Calculated properties

Q: What does r2SCAN+rVV10 give for an isolated slab with 6 metal-atom layers built from bulk ferroelectric Pca21 HfO2 in the (111) orientation (P along [001], 1×2 supercell, 2 each of OH⁻ on the (+) polar surface and H⁺ on the (−) polar surface, Hf-site doping with 2 La plus 1 O vacancy per 90 Å² supercell, La in cation layer 1 counted from the (−) surface) (remark: not checked against measurements; includes a lasting rearrangement of the host; sensitive to the arrangement of H; the k-mesh can miss a band edge)?
A: The IE (positive polar face) is 6.51 eV, the VBM depth below the vacuum level of the negative polar face is 5.54 eV, the electron affinity (EA) on the face with positive polarisation charge is 2.17 eV, the E_vac − E_CBM at the negative polar face is 1.20 eV and the calculated band gap Eg (counting any surface states) is 4.34 eV.

Q: What does RPBE ΔSCF on r2SCAN+rVV10 geometries give for an F atom (in F3W; bonded to W) of the adsorbed product of the step WF4* → WF3* + F* (earlier: WF6 dissociates at its bond to F, then the fragment gives F to the face) on adsorbate-free W (110) facet (surface concentration Γ = 0.88 nm⁻²) (remark: not checked against measurements; the product may have lower forms)?
A: The F 1s binding energy shift relative to F bonded to W in gas-phase WF6 (work function of the adsorbate-free surface added) is -4.98 eV.